r²SCAN+rVV10 run on orthorhombic CH5NTeZn in No. 61 finished: exfoliation energy (E_exf) = 12.1 meV/Å^2, exfoliation energy per atom = 17 meV atom⁻¹, ionization potential (IP) of the isolated layer = 4.12 eV, single-layer electron affinity = 0.92 eV
r²SCAN+rVV10 run on tetragonal barium ruthenium rhodium germanide Ba2RuRhGe2 in No. 115 finished: exfoliation energy (E_exf) = 32.1 meV/Å^2, exfoliation energy per atom = 99 meV atom⁻¹, Fermi-level DOS of the isolated layer = 0.88 per eV per atom, Φ_monolayer = 2.37 eV, net moment μ_net of the free-standing layer = 0.46 μB per formula unit